First-principles data

At the r²SCAN level, Ta2Ti5WMo4 (space group I4/mmm) (remark: doubtful: the cell and its end members may not have kept one structure) shows an excess enthalpy over a mechanical mixture of P4/mmm TaW3Mo2 and P4/mmm TaTi3Mo2 of 14.27 meV per atom.